Computed values

Formula; Symmetry; System; Method; Result
PbHfS3; Pm-3m, #221; -; r2SCAN; ΔH_f -1.1 eV atom⁻¹
MnB2GeO6; R-3, #148; FM ordering; r2SCAN; magnetic moment 0.5 μB per atom